Computed values

Task: estimate the r²SCAN result for YMg5Pt2 in Immm, orthorhombic.
Answer: mean Bader charge (Y) 1.75 e, mean Bader charge (Mg) 1.26 e and mean Bader charge (Pt) -4.03 e

Task: estimate the r²SCAN result for YMg4Cu2 in P42/mnm.
Answer: mean Bader charge (Y) 1.50 e, mean Bader charge (Mg) 1.19 e and mean Bader charge (Cu) -3.13 e

Q: What does r²SCAN give for PaSiO4F in C2/m, monoclinic?
A: The mean Bader charge (Pa) is 3.18 e, the mean Bader charge (Si) is 3.33 e, the mean Bader charge (O) is -1.44 e and the mean Bader charge (F) is -0.73 e.

Task: estimate the r²SCAN result for Hf2TiAl in Pmma, orthorhombic.
Answer: mean Bader charge (Hf) 0.50 e, mean Bader charge (Ti) -0.24 e and mean Bader charge (Al) -0.76 e

Q: What does r²SCAN give for Sc3HfPt2 in Pmc21, orthorhombic?
A: The mean Bader charge (Sc) is 1.51 e, the mean Bader charge (Hf) is 1.40 e and the mean Bader charge (Pt) is -2.96 e.

Task: estimate the r2SCAN+rVV10 result for C4H9B5La2O15 in Cc.
Answer: mean Bader charge (La) 2.31 e, mean Bader charge (H) 0.25 e, mean Bader charge (B) 2.43 e, mean Bader charge (C) 0.82 e and mean Bader charge (O) -1.49 e

Q: What does r²SCAN give for AgTa2F11 in Ibam, orthorhombic?
A: The mean Bader charge (Ag) is 0.90 e, the mean Bader charge (Ta) is 3.29 e and the mean Bader charge (F) is -0.68 e.

Task: estimate the r²SCAN result for CsRe(PO4)2 in P-3, trigonal.
Answer: mean Bader charge (Cs) 0.93 e, mean Bader charge (Re) 2.74 e, mean Bader charge (P) 3.87 e and mean Bader charge (O) -1.43 e

Task: estimate the r²SCAN result for TiPd12Cu3 in P4/mmm, tetragonal.
Answer: mean Bader charge (Ti) 1.61 e, mean Bader charge (Pd) -0.21 e and mean Bader charge (Cu) 0.30 e

Q: What does r²SCAN give for YRhGaAl4 in P4/mmm, tetragonal?
A: The mean Bader charge (Y) is 1.38 e, the mean Bader charge (Rh) is -4.54 e, the mean Bader charge (Ga) is -1.10 e and the mean Bader charge (Al) is 1.06 e.

Task: estimate the r2SCAN+rVV10 result for CsGdZnPo3 in Cmcm, orthorhombic.
Answer: mean Bader charge (Cs) 0.76 e, mean Bader charge (Gd) 1.69 e, mean Bader charge (Zn) 0.41 e and mean Bader charge (Po) -0.96 e

Q: What does r²SCAN give for Ni5Pt7 in C2/m, monoclinic?
A: The mean Bader charge (Ni) is 0.42 e and the mean Bader charge (Pt) is -0.30 e.

Q: What does r2SCAN+U give for Sr2Ca2MnFe3O12 in Pm?
A: The mean Bader charge (Sr) is 1.62 e, the mean Bader charge (Ca) is 1.63 e, the mean Bader charge (Mn) is 1.98 e, the mean Bader charge (Fe) is 1.97 e and the mean Bader charge (O) is -1.20 e.

Q: What does r²SCAN give for Ba2NiAu6Ge in R-3m?
A: The mean Bader charge (Ba) is 1.43 e, the mean Bader charge (Ni) is 0.19 e, the mean Bader charge (Au) is -0.59 e and the mean Bader charge (Ge) is 0.49 e.

Task: estimate the r2SCAN+rVV10 result for C13H19NO3 in P-1, triclinic.
Answer: mean Bader charge (C) 0.23 e, mean Bader charge (H) 0.10 e, mean Bader charge (O) -1.23 e and mean Bader charge (N) -1.30 e

Task: estimate the r²SCAN result for TiNi5Si in P4/mmm, tetragonal.
Answer: mean Bader charge (Ti) 1.47 e, mean Bader charge (Ni) -0.41 e and mean Bader charge (Si) 0.61 e